* plasma-free ALD of Rh metal on Rh(111) with [RhCl(PF3)2]2 and SiH4, doses: 10 Pa for 2 s then 100 Pa for 10 s, with 5 s purges: a mean-field microkinetic model on RPBE//rev-vdW-DF2 (worse than guessing on published processes) (remark: this model missed its lab check; some by-products' volatility is assumed; self-limited growth, with solid Rh2Si favoured) net areal density of Rh atoms added per cycle at 100 °C 27 atoms/nm²